Computed values

* a-SiO2 slab with a surface OH concentration of 4.1 per nm², reaction O-H* + O-Ge(OH)3* → (O)2Ge(OH)2* + H2O (condensation; following O-H* + GeCl4 → O-GeCl3* + HCl and then O-GeCl3* + H2O → O-GeCl2(OH)* + HCl and then O-GeCl2(OH)* + H2O → O-GeCl(OH)2* + HCl and then O-GeCl(OH)2* + H2O → O-Ge(OH)3* + HCl; the grafted Ge is bonded to one O of the surface), cell area 1.45 nm²: RPBE//r2SCAN+rVV10 (remark: not checked against measurements; one patch of a glass that a learned potential made) reaction energy to the separated products -0.12 eV
* amorphous oxide with a metal composition of In:Ga:Zn = 1:4:1, O atom (bonded to 3 Ga; 3.95 Å from the defect) at an O vacancy (charge +2; the missing O was bonded to 1 Ga and 2 Zn; nearest metals Ga at 2.2 Å, Zn at 2.4 Å, Zn at 2.6 Å, Ga at 3.2 Å and Ga at 3.5 Å): LAK on r2SCAN geometries (remark: such values missed their lab check; a learned potential made the glass; includes a lasting rearrangement of the glass) oxygen-17 quadrupolar coupling C_Q 5.28 MHz